{"compound": "β-Si3N4", "system": "pair made of a magnesium dopant on a silicon site and a magnesium dopant on a silicon site (Mg_Si–Mg_Si), charge -2, atom: Mg with 4 N at 1.92 to 2.04 Å, part of the defect", "method": "PBEsol ΔSCF on r²SCAN geometries", "remark": "such values missed their lab check, which had only other elements; the frozen core may make Mg's shifts 10 to 20% too large", "Mg 2p BE shift referenced to the magnesium-on-silicon defect with charge -2 [eV]": 0.51}
{"compound": "alpha-Al2O3", "space_group": "R-3c", "system": "Mg on Al's site next to interstitial Cu, charge 0, atom: Mg with 6 O at 1.94 to 2.09 Å, 1 Cu at 2.15 Å and 1 Al at 2.48 Å, part of the defect", "method": "PBEsol ΔSCF on r²SCAN geometries", "remark": "such values missed their lab check, which had only other elements; the frozen core may make Mg's shifts 10 to 20% too large", "Mg 2p BE shift referenced to the magnesium-on-aluminum defect with charge -1 [eV]": 0.42}
{"compound": "MgO", "system": "pair made of a fluorine dopant on an oxygen site and a nitrogen dopant on an oxygen site (F_O–N_O), charge 0, atom: Mg with 1 N at 2.04 Å, 4 O at 2.04 to 2.13 Å and 1 F at 2.28 Å, 2.0 Å from the defect", "method": "HSE06 ΔSCF on r²SCAN geometries", "remark": "such values missed their lab check, which had only other elements; the frozen core may make Mg's shifts 10 to 20% too large", "Mg 2p XPS chemical shift relative to the defect-free host [eV]": -0.33}
{"compound": "InP", "system": "pair made of a magnesium dopant on an indium site and a silicon dopant on an indium site (Mg_In–Si_In), charge 0, atom: Mg with 4 P at 2.49 to 2.58 Å, part of the defect", "method": "PBEsol ΔSCF on r²SCAN geometries", "remark": "such values missed their lab check, which had only other elements; one k-point can split like atoms by about 0.3 eV; the frozen core may make Mg's shifts 10 to 20% too large", "Mg 2p BE shift referenced to the magnesium-on-indium defect with charge -1 [eV]": 0.37}
{"compound": "Cu2O", "space_group": "Pn-3m", "system": "Mg on Cu's site next to Mg on Cu's site, charge +2, atom: Mg with 4 O at 1.94 to 2.12 Å, part of the defect", "method": "PBEsol ΔSCF on r²SCAN geometries", "remark": "such values missed their lab check, which had only other elements; the frozen core may make Mg's shifts 10 to 20% too large", "Mg 2p BE shift referenced to the magnesium-on-copper defect with charge +1 [eV]": 0.48}
{"compound": "GaP", "system": "pair made of a magnesium dopant on a gallium site and the phosphorus vacancy (Mg_Ga–V_P), charge -2, atom: Mg with 3 P at 2.52 to 2.62 Å and 1 Ga at 2.87 Å, part of the defect", "method": "r²SCAN ΔSCF", "remark": "such values missed their lab check, which had only other elements; one k-point can split like atoms by about 0.3 eV; the frozen core may make Mg's shifts 10 to 20% too large", "Mg 2p BE shift referenced to the magnesium-on-gallium defect with charge -1 [eV]": 0.50, "initial-state contribution to the Mg 2p core-level shift relative to substitutional Mg on the Ga site in charge state -1 [eV]": 0.67, "final-state relaxation contribution to the Mg 2p BE shift (reference: Mg on the Ga sublattice at charge -1) [eV]": -0.17}
{"compound": "alpha-quartz SiO2", "space_group": "P3221", "system": "Ga on Si's site next to Mg on Si's site, charge -1, atom: Mg with 4 O at 1.81 to 2.02 Å, part of the defect", "method": "PBEsol ΔSCF on r²SCAN geometries", "remark": "such values missed their lab check, which had only other elements; the frozen core may make Mg's shifts 10 to 20% too large", "Mg 2p BE shift referenced to the magnesium-on-silicon defect with charge -2 [eV]": 2.81}
{"compound": "tetragonal SrTiO3", "space_group": "I4/mcm", "system": "F on O's site next to Mg on Ti's site, charge -1, on the O site with 2 Ti at 1.96 Å and 4 Sr at 2.76 Å, atom: Mg with 5 O at 1.99 to 2.02 Å and 1 F at 2.00 Å, part of the defect", "method": "PBEsol ΔSCF on r²SCAN geometries", "remark": "such values missed their lab check, which had only other elements; the frozen core may make Mg's shifts 10 to 20% too large", "Mg 2p BE shift referenced to the magnesium-on-titanium defect with charge -2 [eV]": 0.23}
{"compound": "monoclinic ZrO2", "space_group": "P21/c", "system": "Mg on Zr's site next to Sc on Zr's site, charge -1, atom: Mg with 7 O at 2.04 to 2.32 Å, part of the defect", "method": "PBEsol ΔSCF on r²SCAN geometries", "remark": "such values missed their lab check, which had only other elements; the frozen core may make Mg's shifts 10 to 20% too large", "Mg 2p BE shift referenced to the magnesium-on-zirconium defect with charge -2 [eV]": 0.30}
{"compound": "β-Ga2O3", "system": "pair made of an aluminum dopant on a gallium site and a magnesium dopant on a gallium site (Al_Ga–Mg_Ga), charge -1, on the Ga site with 6 O at 1.94 to 2.08 Å, atom: Mg with 6 O at 1.98 to 2.15 Å, part of the defect", "method": "r²SCAN ΔSCF", "remark": "such values missed their lab check, which had only other elements; the frozen core may make Mg's shifts 10 to 20% too large", "Mg 2p BE shift referenced to the magnesium-on-gallium defect with charge -1 [eV]": 0.05, "initial-state contribution to the Mg 2p core-level shift relative to substitutional Mg on the Ga site in charge state -1 [eV]": 0.04, "final-state relaxation contribution to the Mg 2p BE shift (reference: Mg on the Ga sublattice at charge -1) [eV]": 0.01}
{"compound": "c-BN", "system": "pair made of a magnesium dopant on a boron site and an oxygen dopant on a nitrogen site (Mg_B–O_N), charge 0, atom: Mg with 1 O at 1.81 Å and 3 N at 1.82 Å, part of the defect", "method": "PBEsol ΔSCF on r²SCAN geometries", "remark": "such values missed their lab check, which had only other elements; the frozen core may make Mg's shifts 10 to 20% too large", "Mg 2p BE shift referenced to the magnesium-on-boron defect with charge -1 [eV]": 1.40}